Calculated properties

Ir3Zn8 (space group C2/m) was studied in DFT-r2SCAN, where its states at Fermi level with spin-orbit coupling equals 0.25 per eV per atom and its cohesive energy with spin-orbit coupling equals 3.04 eV/atom.
Within DFT-r2SCAN, Na2LiRhH4 (space group Cmcm) is found to have an electrons per atom (filled shells, Rh 4d) of 8.7, a band centre from the valence band top (filled shells, Rh 4d) of -1.39 eV, an electrons per atom (filled shells, H 1s) of 1.3 and a band centre from the valence band top (filled shells, H 1s) of -3.69 eV.
Within DFT-r2SCAN, Y3CuGa3Si2 (space group P-62m) is found to have a unscreened plasma energy of free electrons of 3.67 eV, a least unscreened plasma energy over polarisations of 3.29 eV, a lowest plasmon of 14.70 eV, a sunlight absorbed by an opaque piece of 43 %, a daylight through a 10 nm film of 21 % and a width of hyperbolic range of 0.00 eV.
Ba2AgAl3Sn4 (space group P-4m2) was studied in DFT-r2SCAN, where its absorption of a small sphere in water (400 to 700 nm) equals 12 μm²/μm³ and its absorption of a small sphere in water (700 to 1350 nm) equals 5.3 μm²/μm³.
Pd4SnSb3 (space group Imm2) was studied in DFT-r2SCAN, where its shear modulus equals 35.0 GPa, its Young's modulus equals 95.4 GPa, its Poisson ratio equals 0.36, its density equals 9.24 g/cm³, its hydrostatic bulk modulus equals 117 GPa and its universal anisotropy index equals 0.97.
Within DFT-r2SCAN, Fe14GaGe (space group Cmmm) is found to have a plasma frequency of 4.75 eV, a rms Fermi velocity of 4.50 ×10⁵ m/s, a resistivity times mean free path of 11.8 ×10⁻¹⁶ Ω m², a lowest plasma frequency of 4.54 eV, a highest plasma frequency of 5.00 eV and a resistivity times mean free path along best axis of 10.1 ×10⁻¹⁶ Ω m².
NaLi2TiF8 (space group P2/m) was studied in DFT-r2SCAN, where its hole mass (at 4° from a) equals 7.8 m_e and its hole mass (at 4° from the normal to the ab plane) equals 24 m_e.
Na4CrO4 (space group P-1) was studied in r²SCAN+U, where its net magnetic moment equals 0.22 μB per atom.